{"compound": "AlLaP2O6", "space_group": "R-3m", "method": "r2SCAN+D4", "remark": "doubtful", "effective mass of electrons [m₀]": 8.68}
{"compound": "CdI2-type YbI2", "space_group": "P-3m1", "method": "TM", "effective mass of electrons [m₀]": 0.60}
{"compound": "BrI", "space_group": "Cmcm", "system": "-2% (001) biaxial strain", "method": "rSCAN", "effective mass of electrons [m₀]": 0.82}
{"compound": "InHgTeI", "space_group": "P3m1", "system": "+0.8% (0001) biaxial strain", "method": "SCAN", "effective mass of electrons [m₀]": 0.13}
{"compound": "K3AsP2", "space_group": "C2/c", "system": "-0.8% axial strain in the [100] direction", "method": "optPBE-vdW", "effective mass of electrons [m₀]": 1.66}
{"compound": "C7H5Br2NO2", "space_group": "P-1", "system": "-1% axial strain in the [010] direction", "method": "r2SCAN+D3(BJ)", "remark": "doubtful", "effective mass of electrons [m₀]": 5.50}
{"compound": "MgSiN2", "space_group": "Cm", "system": "cell parameters taken from MgGeN2", "method": "DFT-r2SCAN", "effective mass of electrons [m₀]": 0.30}
{"compound": "C2H4N2Te2", "space_group": "P2_1/c", "method": "r2SCAN+D3(BJ)", "effective mass of electrons [m₀]": 1.05}